We ran LDA on the (001) α-zirconium monosilicide surface (10.6-Å-thick slab) and found that its average DOS within approximately ±0.2 eV of the Fermi level is 0.719 states/eV per atom.

When Mg1 Zr1 (space group R-3m, rhombohedral) is calculated with r²SCAN+rVV10, the average DOS within approximately ±0.2 eV of the Fermi level is 0.550 states/eV per atom and the Fermi-surface average of v_F is 4.467 10⁵ m/s.

When MoCrC2 (space group P-3m1) is calculated with PBEsol, the average DOS within approximately ±0.2 eV of the Fermi level is 0.443 states/eV per atom, the Fermi-surface average of v_F is 3.046 10⁵ m/s, the Voigt–Reuss–Hill shear modulus is 243.3 GPa, the Young's modulus (Voigt–Reuss–Hill average) is 595.4 GPa, the second-order elastic constant C11 is 581.1 GPa and the second-order elastic constant C12 is 202.6 GPa.

We ran AM05 on PbGe (space group F-43m) and found that its average DOS within approximately ±0.2 eV of the Fermi level is 0.191 states/eV per atom and its Fermi-surface average of v_F is 7.926 10⁵ m/s.

We ran PBE+D3(BJ) on a freestanding sheet of Al1 Ta1 Te4 (space group P2/m, monoclinic) (1L) (remark: doubtful: the k-mesh, or the interpolation on it, may be too coarse) and found that its average DOS within approximately ±0.2 eV of the Fermi level is 0.267 states/eV per atom.

When the (010) dinickel silicide surface (space group Pnma, orthorhombic) (5.6-Å-thick slab) is calculated with PBE, the average DOS within approximately ±0.2 eV of the Fermi level is 0.617 states/eV per atom.

We ran PBE on N3 Ti2 Zr1 (space group I4/mmm, tetragonal) and found that its average DOS within approximately ±0.2 eV of the Fermi level is 0.371 states/eV per atom.

We ran PBE on the (110) C4 Hf2 Nb1 Ta1 surface (space group P4/mmm, tetragonal) (6.8-Å-thick slab) (remark: doubtful) and found that its average DOS within approximately ±0.2 eV of the Fermi level is 0.259 states/eV per atom.

When the (110) surface of MgAg2La (space group Fm-3m) (10.1 Å film) is calculated with revPBE, the average DOS within approximately ±0.2 eV of the Fermi level is 0.789 states/eV per atom.

We ran PBEsol on the (110) CaF2-type PtGa2 surface (8.4-Å-thick slab) and found that its average DOS within approximately ±0.2 eV of the Fermi level is 0.375 states/eV per atom.

When a freestanding sheet of Cu1 O2 Sn1 (space group P4mm, tetragonal) (1L) is calculated with LDA+U (remark: doubtful), the average DOS within approximately ±0.2 eV of the Fermi level is 0.305 states/eV per atom.

We ran PBE on the (0001) Ga2 Li3 surface (space group R-3m, rhombohedral) (13.8-Å-thick slab) (remark: doubtful) and found that its average DOS within approximately ±0.2 eV of the Fermi level is 0.374 states/eV per atom.